Calculated properties

r2SCAN meta-GGA run on La6Fe9Al5 in I4/mcm finished: average QTAIM charge of La = 0.96 e, average QTAIM charge of Fe = -0.54 e, average QTAIM charge of Al = -0.18 e
r2SCAN meta-GGA run on SrRu2IrGa4 in R-3m finished: average QTAIM charge of Sr = 1.38 e, average QTAIM charge of Ru = -0.74 e, average QTAIM charge of Ir = -1.01 e, average QTAIM charge of Ga = 0.28 e
r2SCAN meta-GGA run on Rb2SrCr2O8 in R-3m finished: average QTAIM charge of Rb = 0.89 e, average QTAIM charge of Sr = 1.72 e, average QTAIM charge of Cr = 2.17 e, average QTAIM charge of O = -0.98 e
r2SCAN+U run on Cs3PuNb2O8 in P-3m1 finished: average QTAIM charge of Cs = 0.86 e, average QTAIM charge of Pu = 2.21 e, average QTAIM charge of Nb = 2.63 e, average QTAIM charge of O = -1.26 e